{"compound": "NbMo", "space_group": "Pm-3m", "system": "(110) surface, 13.6 Å film", "method": "PET-OMAD-S (machine-learned potential)", "surface energy σ [J/m²]": 2.70}
{"compound": "Nb6Ru7(10-11) surface", "space_group": "R-3m", "system": "4.4 Å thin film", "method": "r2SCAN+SOC", "remark": "doubtful: it includes the strain energy of another functional's geometry", "surface energy σ [J/m²]": 2.65}
{"compound": "Zr5Mo(101) surface", "space_group": "P4/mmm", "system": "12.7 Å thin film", "method": "PBEsol", "remark": "doubtful: the cells may differ in a second way, such as a distortion that only some of them made, so their differences needn't come from the stated change", "surface energy σ [J/m²]": 2.00}
{"compound": "Pd3S2(10-11) surface", "space_group": "R32", "system": "4.4 Å thin film", "method": "r2SCAN+SOC", "remark": "doubtful: it includes the strain energy of another functional's geometry", "surface energy σ [J/m²]": 0.66}
{"compound": "CoAuCu4Sn6(10-10) surface", "space_group": "P-3m1", "system": "7.1 Å thin film", "method": "PBEsol", "surface energy σ [J/m²]": 1.02}
{"compound": "SrInP(110) surface", "space_group": "P4/nmm", "system": "9.1 Å thin film", "method": "r2SCAN", "surface energy σ [J/m²]": 0.41}
{"compound": "Hf4C2AsS", "space_group": "P-6m2", "system": "(11-20) surface, 5.0 Å film", "method": "SevenNet-l3i5 (machine-learned potential)", "surface energy σ [J/m²]": 1.74}
{"compound": "Zr6B2CS3(100) surface", "space_group": "C2/m", "system": "22.5 Å thin film", "method": "r2SCAN+SOC", "remark": "doubtful: it includes the strain energy of another functional's geometry", "surface energy σ [J/m²]": 1.29}
{"compound": "CuIn3", "space_group": "P21/m", "system": "(010) surface, 11.8 Å film", "method": "BEEF-vdW", "remark": "doubtful: it includes the strain energy of another functional's geometry", "surface energy σ [J/m²]": 0.48}
{"compound": "BeZn3SeTe3(010) surface", "space_group": "Cm", "system": "4.1 Å thin film", "method": "PBEsol", "surface energy σ [J/m²]": 0.26}
{"compound": "layered perovskite NaLaTiO4(100) surface", "system": "5.6 Å thin film", "method": "PBEsol", "surface energy σ [J/m²]": 0.98}
{"compound": "In2AlF6(010) surface", "space_group": "C2/m", "system": "10.8 Å thin film", "method": "SG4", "remark": "doubtful: it includes the strain energy of another functional's geometry", "surface energy σ [J/m²]": 0.17}